Simulation summary

When Sr$_2$SnO$_4$ [P4$_2$/ncm, #138] is calculated with r2SCAN meta-GGA, the net magnetization is 0.00 μB per atom.

We ran r2SCAN+rVV10 on Sc2Al5Si [P4/mmm] and found that its net magnetization is 0.00 μB per atom.

We ran r2SCAN+rVV10 on NaBiSe2 [C2/c] and found that its net magnetization is 0.00 μB per atom.

We ran r2SCAN meta-GGA on Hf$_2$TiIr$_3$Zn$_3$ [Cmcm, #63] and found that its net magnetization is 0.00 μB per atom.

When TaCuSi [I4/mmm, #139] is calculated with r2SCAN meta-GGA, the net magnetization is 0.00 μB per atom.

When InWN$_2$ [P$\bar{6}$m2, #187] is calculated with rev-vdW-DF2, the net magnetization is 0.00 μB per atom.

We ran r2SCAN meta-GGA on Cr3Al2Ge4 [Fdd2] and found that its net magnetization is 0.00 μB per atom.

When HfZrPt2Ge2 [P-4m2] is calculated with r2SCAN meta-GGA, the net magnetization is 0.00 μB per atom.

When SbAs$_3$O$_6$ [R3c, #161] is calculated with r2SCAN meta-GGA, the net magnetization is 0.00 μB per atom.

When Re4Al3 [I4/mmm] is calculated with r2SCAN meta-GGA, the net magnetization is 0.00 μB per atom.

When CaCrP2O7 [P-1] is calculated with r2SCAN+U, the net magnetization is 0.00 μB per atom.

When KHfTe$_2$ [R$\bar{3}$m, #166] is calculated with r2SCAN meta-GGA, the net magnetization is 0.00 μB per atom.

We ran r2SCAN meta-GGA on CoBe5 [F-43m] (remark: the magnetic order is undecided) and found that its net magnetization is 0.02 μB per atom.

We ran r2SCAN meta-GGA on In(OH)$_3$ [R$\bar{3}$, #148] and found that its net magnetization is 0.00 μB per atom.

We ran r2SCAN meta-GGA on CsTi$_4$Ge$_2$Si$_2$Te$_4$ [C222, #21] and found that its net magnetization is 0.00 μB per atom.

We ran r2SCAN+U on Ba3SrNiO5 [P4/nmm] and found that its net magnetization is 0.00 μB per atom.

We ran DFT (PBEsol) on HfNb$_3$C$_4$ [P$\bar{3}$m1, #164] and found that its net magnetization is 0.00 μB per atom.

We ran HSEsol on ZnSiSb$_2$ [I$\bar{4}$2d, #122] and found that its net magnetization is 0.00 μB per atom.

When Ba$_2$SrIr$_2$O$_9$ [P6$_3$/mmc, #194] is calculated with HSE06 hybrid DFT (remark: the magnetic order is undecided), the net magnetization is 0.00 μB per atom.

When SrGaSn [P-6m2] is calculated with DFT-LDA, the net magnetization is 0.00 μB per atom.

When Cu$_2$TiTe$_3$ [Pmmn, #59] is calculated with r2SCANh, the net magnetization is 0.00 μB per atom.

When CdI2-type GeS$_2$ is calculated with HSE06+D3, the net magnetization is 0.00 μB per atom.

When NaZnAlS$_3$ [Cc, #9] is calculated with r2SCAN meta-GGA, the net magnetization is 0.00 μB per atom.

We ran r2SCAN meta-GGA on La$_4$Pd$_3$ [I$\bar{4}$3d, #220] and found that its net magnetization is 0.00 μB per atom.

We ran r2SCAN meta-GGA on La$_2$HfO$_2$N$_2$ [Pbam, #55] and found that its net magnetization is 0.00 μB per atom.

When Sc3C4 [I4/m] is calculated with r2SCAN meta-GGA, the net magnetization is 0.00 μB per atom.

We ran r2SCAN meta-GGA on CaBeBCN [P4/mbm, #127] and found that its net magnetization is 0.00 μB per atom.

We ran r2SCAN+rVV10 on RhSiSe [P2$_1$/c, #14] and found that its net magnetization is 0.00 μB per atom.

When LiZnInAsP [P3m1] is calculated with r2SCAN meta-GGA, the net magnetization is 0.00 μB per atom.

When filled skutterudite Ru4PrP12 is calculated with r2SCAN meta-GGA (remark: 4f moments left out), the net magnetization is 0.00 μB per atom.

We ran r2SCAN+rVV10 on Mg$_2$InSbTe$_2$ [P3m1, #156] and found that its net magnetization is 0.00 μB per atom.

When Sc$_4$Hf$_3$O$_{12}$ [P$\bar{1}$, #2] is calculated with r2SCAN meta-GGA, the net magnetization is 0.00 μB per atom.